DFT results

With r2SCAN, we obtain for PrOs4P12 (#204) an electric field gradient Vzz at Os of 19.2 ×10²¹ V/m², a (Vxx − Vyy)/Vzz at the Os site of 0.00, a modulus of the osmium nuclear quadrupole coupling e²Qq/h of 400 MHz and a highest-frequency Os NQR line of 200 MHz.
Calculations on alpha-sodium disilicate (at 300 K) with r2SCAN yield a lattice contribution to the thermal conductivity parallel to a of 3.7 W m-1 K-1, a lattice thermal conductivity along the b axis of 3.9 W m-1 K-1 and a κL along c of 3.1 W m-1 K-1.
Calculations on interstitial O in rubidium titanyl phosphate (RbTiO(PO4)) (#33) with r2SCAN with HSE06 band edges yield an ε(2+/+) − Ev of 1.22 eV.
With r2SCAN, we obtain for a neutral Ca vacancy in Ca2MgPd2 (Immm) (Ca-rich) (remark: ends as Mg on Ca's site beside a vacancy of Mg) an E_form of 1.85 eV.
With r2SCAN, we obtain for Ba4CaHf3O12 (Im-3m) a T_Curie of 121 K, a quadratic spin-wave dispersion coefficient of 1420 meV Å² and an exchange stiffness constant Aex of 3.7 pJ/m.
With r2SCAN, we obtain for the 197Au Mössbauer parameters of Ca2Ir3AuGa4 (#115) an Au quadrupole splitting of 2.69 mm/s, an electric field gradient Vzz at Au of 25.4 ×10²¹ V/m² and a (Vxx − Vyy)/Vzz at the Au site of 0.00.
Calculations on Au6Zn12Ga (#148) with r2SCAN yield an electric field gradient Vzz at Au of 10.9 ×10²¹ V/m², a (Vxx − Vyy)/Vzz at the Au site of 0.52, a modulus of the gold nuclear quadrupole coupling e²Qq/h of 145 MHz and a highest-frequency Au NQR line of 75.5 MHz.
With r2SCAN + SOC, we obtain for Mo5Cr (#65) a magnetic anisotropy energy density of 0.075 MJ/m³ and a magnetic anisotropy energy (MAE) of 0.043 meV per magnetic atom.
Calculations on Ba2Zn3In4Al (#115) with r2SCAN yield an elastic stiffness C12 of 14.2 GPa.
With r2SCAN, we obtain for SrAl(PO4)2 (#164) a T_Curie of 90 K, a quadratic spin-wave dispersion coefficient of 509 meV Å² and an exchange stiffness constant Aex of 1.3 pJ/m.
Calculations on interstitial Cu in anti-CdCl2-type Cs2O (R-3m) with r2SCAN+rVV10 with HSE06 band edges yield a ZPL (h⁺ capture at q = +1) of 1.16 eV.
With r2SCAN + SOC, we obtain for Ni2Rh3Ir (#123) a magnetic anisotropy energy density of 0.76 MJ/m³ and a magnetic anisotropy energy (MAE) of 0.12 meV per magnetic atom.
With r2SCAN+U, we obtain for V2O3F (Cmcm) a root-mean-square displacement of V along one axis at 298 K of 0.065 Å, a root-mean-square displacement of O along one axis at 298 K of 0.079 Å and a root-mean-square displacement of F along one axis at 298 K of 0.091 Å.
Calculations on Ta2Fe (I4/mmm) with r2SCAN + SOC yield a magnetic anisotropy energy density of 0.25 MJ/m³ and a magnetic anisotropy energy (MAE) of 0.074 meV per magnetic atom.
Calculations on Ru5GaAl4 (#123) with r2SCAN yield a lowest unscreened intraband plasma energy over electric-field directions of 7.07 eV, an energy of the lowest-lying plasmon of 2.14 eV and a transparency window width above the plasmon energy of 0.00 eV.
With r2SCAN with HSE06 band edges, we obtain for interstitial Nb in triclinic bismuth niobate (remark: further charges may be stable) a ZPL (h⁺ capture at q = +4) of 2.60 eV, a relaxation energy E_rel (hole capture, initial charge +4) of 0.79 eV, a ⟨ħω⟩ (h⁺ capture, initial q = +4) of 63 meV, a lower-bound estimate of the Huang–Rhys parameter S for hole trapping in charge state +4 of 12.5, a classical nonradiative hole-trapping barrier (defect charge +4 before capture) of 1.02 eV and an Eem (radiative h⁺ capture, initial charge +4) of 1.80 eV.